crystal, space group, theory, remark, ΔE_f [eV per atom]
Ag2 K2 Se1 Te1, #187, AM05, doubtful: it includes the strain energy of another functional's geometry, -0.61